Formula	Theory	Remark	Result
Au (111)–YVO4 (100) interface	r2SCAN+rVV10 with HSE06 band edges	-	electron barrier 0.750 eV
AlB2-type YSi2 (10-10)/orthorhombic CaCl2 (100)	r2SCAN+rVV10 with HSE06 band edges	this method failed a lab check: a barrier's change between two metals on one substrate	electron barrier 2.95 eV; hole barrier 4.10 eV
fcc Pt (111)/orthorhombic ScAlO3 (100)	r2SCAN+rVV10 with HSE06 band edges	this method failed a lab check: a barrier's change between two metals on one substrate	electron barrier 3.15 eV; hole barrier 3.38 eV
P21/c MoO2(10-1) on R-3m KNdS2(10-14)	r2SCAN+rVV10 with HSE06 band edges	this method failed a lab check: a barrier's change between two metals on one substrate; 4f levels left out	electron barrier 2.19 eV; hole barrier 0.887 eV